DFT results

K3LiSi4 [Pnma]
functional: r2SCAN meta-GGA
energy offset between the first and second valence bands: 0.00 eV